DFT results

Formula, System, Functional, Remark, Result
one Nb atom on suspended single-layer h-BN with a double vacancy, at the transition state for crossing the sheet, r2SCAN+rVV10, -, structural deformation energy of the sheet 2.10 eV
phosphosilicate glass with one P to eight Si (modelled as Si32P4O74), "reaction Si-O + H2 → Si-H + H-O of one molecule with one Si-O bond, at one 1.63 Å bond picked for a low transition state, with the attacked Si bonded to 4 O, and the leaving O to 2 Si at an angle of 127° to the bond, before the molecule comes", r2SCAN+rVV10, the glass is a bond-switching model, net Bader charge of the silicon atom under attack 3.27 e; QTAIM charge of the leaving O atom -1.62 e
InGaZnO4 in a low-density amorphous state at 5.24 g/cm³, "O atom (bonded to 3 In and 1 Zn; 3.96 Å from the defect) at interstitial H (charge +1; as a hydroxyl; nearest metals In at 2.6 Å, Zn at 2.6 Å, Ga at 2.7 Å, In at 2.8 Å and Zn at 2.8 Å)", LAK on r2SCAN geometries, such values missed their lab check; a learned potential made the glass, ¹⁷O quadrupolar coupling constant C_Q 2.05 MHz
elementary step cyclo[C(CCH3)CCHCHCH]* → cyclo[C(CCH2)CCHCHCH]* + H* on the Ni/Si-terminated NiSi(111) surface, -, r2SCAN+rVV10//rev-vdW-DF2, not checked against measurements, ΔEr (each adsorbed species calculated separately) -0.43 eV